First-principles data

- clean (110) surface of molybdenum, surface Mo atom (bonded to 10 Mo, and to 2 C and Mg of the adsorbate; 0.2 Å above the adsorbate-free surface's top heavy atom; one of 2 alike) beside intact adsorbed MgCp2, θ = 0.89 nm⁻²: r²SCAN+rVV10 (remark: partly dissociated, with a bond stretched by over 18%) minimum Mo–Mo bond length 2.72 Å, max. Mo-Mo bond distance 3.20 Å, shortest Mo–C bond length to the adsorbate 2.39 Å, longest Mo–C(ads) bond length 2.48 Å, substrate–adsorbate bond distance d(Mo–Mg) 3.00 Å